First-principles data

Within r²SCAN shifted to the HSE06 gap, Gd6CrSi2S14 (P1) is found to have a refractive index at long wavelengths of 2.54, an electronic permittivity of 6.43, a refractive index at 589 nm of 2.57, a birefringence at long wavelengths of 0.053, a birefringence at 589 nm of 0.192 and an onset of direct absorption at 1 per μm of 1.70 eV.